Simulation summary

Task: estimate the hybrid DFT (HSE06) result for triclinic C14H8Ag2N8 [P-1].
Answer: calculated band-gap energy 2.96 eV

Q: What does DFT (r2SCAN) give for tetragonal V2Ir3Ga [P4/mmm]?
A: The density of electronic states at ε_F is 0.58 per eV per atom.

Task: estimate the r²SCAN+rVV10 result for Rb2ZnAsH [P21/m].
Answer: 4p orbital population per Rb atom (occupied states) 6.0, rubidium 4p band centre (filled states only, valence band top at zero) -11.63 eV, 3d orbital population per Zn atom (occupied states) 10, zinc 3d band centre (filled states only, valence band top at zero) -6.59 eV, 4s orbital population per As atom (occupied states) 1.8 and arsenic 4s band centre (filled states only, valence band top at zero) -9.32 eV

Task: estimate the DFT (r2SCAN) result for BaRhPdSi2 [I-4m2].
Answer: ε_2 at 3 eV excluding the intraband (Drude) term 7.7 and ε_2 at 5 eV excluding the intraband (Drude) term 6.0